Computed values

| Crystal | Space group | Theory | Remark | La2AgAs2O–La2AgAs2S mixing energy (C2/m endmembers as reference) [meV per atom] |
|---|---|---|---|---|
| monoclinic Ag2La4As4SO | Cm | PBEsol+D3(BJ) | doubtful: it includes the strain energy of another functional's geometry | 61.12 |